| Crystal | Symmetry | System | Method | Remark | Maximum S²σ/τ at 300 K for abs(S) ≥ 100 μV/K [×10¹⁰ W/(m K² s)] |
|---|---|---|---|---|---|
| stannite Cu2ZnGeSe4 | I-42m | electrons | r2SCAN + SOC | The undoped crystal's own electrons and holes change the coefficient by 10 μV/K or more up to 10¹⁸ per cm³ at 300 K, up to 10¹⁹ at 600 K and up to 10²⁰ at 900 K, and the second set's often at heavier doping and lower temperature too. Those values hang on the gap, and on giving electrons and holes the same relaxation time. r2SCAN usually makes a gap too narrow. HSE06 gives these bands a gap of 0.73 eV | 0.74 |